Calculated properties

crystal  system  functional  remark  thermochemical threshold energy at 0 K [eV]
gas-phase dissociative electron attachment e⁻ + CoCp(CO)(SMe2) → CoCp(CO)⁻ + Me2S  -  PBE0-D3(BJ)//ωB97X-D3(BJ)  not checked against measurements; the double hybrid and the other functionals disagree; a ground state's spin is unsure  -0.16
electron-attachment-induced fragmentation of vapor-phase SbH2(NiPr2) into SbH(NiPr2)⁻ and neutral H  -  CCSD(T)//ωB97X-D3(BJ)  not checked against measurements  1.43
hmds⁻-forming DEA pathway of gaseous GeF(hmds), e⁻ + GeF(hmds) → GeF + hmds⁻  hmds: bis(trimethylsilyl)amido  ωB97M-V//ωB97X-D3(BJ)  not checked against measurements  1.43
TaCl4(OH2)⁺ + Cl + 2e⁻ channel in electron ionization of gaseous TaCl5(OH2)  -  CCSD(T)//ωB97X-D3(BJ)  not checked against measurements  10.47
gas-phase dissociative electron attachment e⁻ + BMe2(CH2SiMe3) → BMe(CH2SiMe3)⁻ + CH3  -  r2SCAN-D4//ωB97X-D3(BJ)  not checked against measurements  4.12
gas-phase dissociative electron attachment e⁻ + RuH(iPr-amd)(CO)2 → RuH(CO)2⁻ + iPr-amd  iPr-amd: N,N'-diisopropylacetamidinato  r2SCAN-D4//ωB97X-D3(BJ)  not checked against measurements  2.39
EI fragmentation Nb(CF3)Cl4 + e⁻ → [CF3]⁺ + NbCl4 + 2e⁻ (gas phase)  -  B2GP-PLYP-D3(BJ)//ωB97X-D3(BJ)  not checked against measurements  10.61
hmds⁻-forming DEA pathway of gaseous BCl2(hmds), e⁻ + BCl2(hmds) → BCl2 + hmds⁻  hmds: bis(trimethylsilyl)amido  B2GP-PLYP-D3(BJ)//ωB97X-D3(BJ)  not checked against measurements  3.04
the gas-phase dissociative ionization e⁻ + SbCl2(OtBu) → SbCl2⁺ + OtBu + 2 e⁻  -  PBE0-D3(BJ)//ωB97X-D3(BJ)  not checked against measurements  11.30
gas-phase dissociative ionization e⁻ + Bi(NMe2) → Bi + NMe2⁺ (rearranged) + 2 e⁻  -  r2SCAN-D4//ωB97X-D3(BJ)  not checked against measurements; a ground state's spin is unsure  7.43
gas-phase dissociative ionization e⁻ + TaCl4(Me-amd) → TaCl3(Me-amd)⁺ + Cl + 2 e⁻  Me-amd: N,N'-dimethylacetamidinato  PBE0-D3(BJ)//ωB97X-D3(BJ)  not checked against measurements  9.79
the gas-phase dissociative electron attachment e⁻ + Ti(OMe)4(SMe2) → Ti(OMe)4⁻ + Me2S  -  ωB97M-V//ωB97X-D3(BJ)  not checked against measurements  -0.19
MoCl3Br⁺ + Cl + 2e⁻ channel in electron ionization of gaseous MoCl4Br  -  CCSD(T)//ωB97X-D3(BJ)  not checked against measurements; some of this molecule's thresholds have a large triples correction  10.53
the gas-phase dissociative ionization e⁻ + SeH(NEt2) → Se(NEt2)⁺ + H + 2 e⁻  -  PBE0-D3(BJ)//ωB97X-D3(BJ)  not checked against measurements  10.12
gas-phase dissociative electron attachment e⁻ + SbH2(OtBu) → SbH(OtBu)⁻ + H  -  B2GP-PLYP-D3(BJ)//ωB97X-D3(BJ)  not checked against measurements  1.44
gas-phase dissociative ionization e⁻ + LaCl2(NMe2) → LaCl2 + NMe2⁺ (rearranged) + 2 e⁻  -  r2SCAN-D4//ωB97X-D3(BJ)  not checked against measurements  9.47
gas-phase dissociative ionization e⁻ + Ni(OH)(iPr-amd) → Ni(iPr-amd)⁺ + OH + 2 e⁻  iPr-amd: N,N'-diisopropylacetamidinato  B2GP-PLYP-D3(BJ)//ωB97X-D3(BJ)  not checked against measurements  9.73
gas-phase dissociative electron attachment e⁻ + Hf(CF3)(NMe2)3 → Hf(NMe2)3 + CF3⁻  -  r2SCAN-D4//ωB97X-D3(BJ)  not checked against measurements  2.03
gas-phase ion-pair formation e⁻ + SiCl(OMe)3 → Si(OMe)3⁺ + Cl⁻ + e⁻  -  CCSD(T)//ωB97X-D3(BJ)  not checked against measurements  7.68
gas-phase DEA of BCl2(hfac) releasing the hfac⁻ anion and neutral BCl2  hfac: hexafluoroacetylacetonato  r2SCAN-D4//ωB97X-D3(BJ)  not checked against measurements  1.24
the gas-phase dissociative ionization e⁻ + Co(NMe2)2 → Co(NMe2) + NMe2⁺ (rearranged) + 2 e⁻  -  r2SCAN-D4//ωB97X-D3(BJ)  not checked against measurements; a ground state's spin is unsure  8.90
gas-phase dissociative ionization e⁻ + RhCp(CO)(thf) → RhCp(thf) + CO⁺ + 2 e⁻  thf: tetrahydrofuran  r2SCAN-D4//ωB97X-D3(BJ)  not checked against measurements  16.33
gas-phase dissociative electron attachment e⁻ + S(NEt2)2 → S(NEt2) + NEt2⁻  -  r2SCAN-D4//ωB97X-D3(BJ)  not checked against measurements  1.07
gas-phase dissociative electron attachment e⁻ + MgCp(NHMe) → MgCp + NHMe⁻  -  CCSD(T)//ωB97X-D3(BJ)  not checked against measurements  2.78